At the DFT-HSE06 level, an O atom (bonded to 1 Si at 1.65 Å, 1 Ga at 1.96 Å and 1 Zn at 2.03 Å; 0.5 Å into the amorphous InGaZnO4 from the interface) in a stack of amorphous SiO2 on amorphous InGaZnO4 (remark: one small model of the interface) shows an O IAO charge (ground state) of -0.95 e.